Within r²SCAN+rVV10, the reaction O-H* + O-HfBr3* → (O)2HfBr2* + HBr (later ligand exchange; following O-H* + HfBr4 → O-HfBr3* + HBr; the grafted Hf is bonded to one O and one OH of the surface) on amorphous SiO$_{2}$ with 4.1 OH/nm² (1.45 nm² cell) (remark: one patch of a glass that a learned potential made) is found to have a ZPE contribution to the activation energy of -0.17 eV and a zero-point energy correction to the reaction energy to the separated products of -0.17 eV.
The reaction GeCl4(g) → GeCl3* + Cl* (dissociative adsorption) at two neighbouring top atoms (bare Si and bare Si) on otherwise H-covered Si(111) (1.15 nm² cell) was studied in r²SCAN+rVV10, where its ZPE contribution to the surface reaction barrier E$_{a}$, referenced to the adsorbed reactant equals -0.02 eV, its zero-point vibrational energy (ZPVE) correction to the TS energy, relative to the separated reactants equals -0.02 eV, its ZPE correction to the adsorption energy of the unreacted adsorbed state equals 0.01 eV and its ZPE contribution to the overall reaction energy, from the separated reactants to the product equals 0.03 eV.
The reaction SiH2Cl2(g) → SiHCl2* + H* (dissociative adsorption) at the two atoms of one dimer (bare Ge and bare Ge) on 2×1-reconstructed clean Si(001) (2.36 nm² cell) was studied in r²SCAN+rVV10, where its ZPE contribution to the surface reaction barrier E$_{a}$, referenced to the adsorbed reactant equals -0.05 eV, its zero-point vibrational energy (ZPVE) correction to the TS energy, relative to the separated reactants equals -0.04 eV, its ZPE correction to the adsorption energy of the unreacted adsorbed state equals 0.01 eV and its ZPE contribution to the overall reaction energy, from the separated reactants to the product equals 0.01 eV.